Task: estimate the DFT-LDA result for Au6In2Sn in No. 12.
Answer: density of states within about 0.4 eV of the Fermi level 0.347 states/eV per atom

Task: estimate the HSEsol result for the Pt2AuAg8(0 0 1) surface in No. 12 (12.2 Å film).
Answer: computed band gap 0.00 eV

Task: estimate the r2SCAN meta-GGA result for WGe2 in No. 139.
Answer: density of states within about 0.2 eV of the Fermi level 0.209 states/eV per atom and mean Fermi velocity 4.682 10⁵ m/s

Task: estimate the r2SCAN meta-GGA result for the neutral Y_Mg defect in Mg3Y3PtCuZn in No. 143 (27-atom cell).
Answer: density of states within about 0.4 eV of the Fermi level 0.727 states/eV per atom

Q: What does r²SCAN+D3(BJ)-ATM give for a neutral Zn-on-Y antisite (site 3 of 3) in Y6ZnGeN8 in P-42m (32-atom cell)?
A: The net spin moment of the cell is 1 μB and the largest spin moment on one atom is 0.190 μB.

Q: What does DFT-LDA give for Pd4Au5 in I4/mmm?
A: The density of states within about 0.2 eV of the Fermi level is 0.565 states/eV per atom.

Q: What does r2SCAN meta-GGA give for the Ga_Si defect (site 3 of 5) in Ge2Si5C5 in No. 156 (1 in 20)?
A: The substitution energy is -0.16 eV.

Task: estimate the r²SCAN+SOC result for the neutral Ga_i defect in Ba2Ga3Al4Ge in No. 115 (40-atom cell).
Answer: density of states within about 0.4 eV of the Fermi level 0.268 states/eV per atom

Task: estimate the PET-OMAD-S (machine-learned potential) result for Sr2Au3Al6 in No. 189.
Answer: shear modulus (Hill average) 29.55 GPa, Young's modulus (Hill average) 77.69 GPa, elastic constant C11 114.4 GPa, elastic constant C12 52.60 GPa, elastic constant C13 53.76 GPa and elastic constant C33 86.03 GPa

Task: estimate the r2SCAN meta-GGA result for In2Al2NP3 in No. 8.
Answer: volume 20.4 Å³/atom

Q: What does r2SCAN meta-GGA give for Cd substituting for Ti in ε-Ti2N in P42/mnm (1 in 16)?
A: The density of states within about 0.4 eV of the Fermi level is 0.530 states/eV per atom.

Task: estimate the vdW-DF-cx result for a (100)-oriented film of BaAl2S4 (about 8 Å thick (on the ordered crystal's own axes)).
Answer: electron affinity 2.88 eV

Q: What does DFT (PBEsol) give for the Pd4Au7(1 0 0) surface in No. 2 (9.6 Å film)?
A: The work function is 5.09 eV.

Q: What does DFT-LDA give for the (100) surface of Zr2Al3 in Fdd2 (7.2 Å film)?
A: The work function is 4.07 eV.

Task: estimate the DFT (PBEsol) result for the neutral Vac_Se defect (3-fold site) in CrSn4Se8 in No. 166 (26-atom cell, from the pure elements).
Answer: formation energy 0.88 eV

Task: estimate the DFT (PBEsol) result for MgYAuCu in No. 216.
Answer: elastic constant C44 21.25 GPa, Poisson's ratio (Hill average) 0.388, longitudinal speed of sound in a polycrystal 3.740 km/s, transverse speed of sound in a polycrystal 1.597 km/s and elastic Debye temperature 201.7 K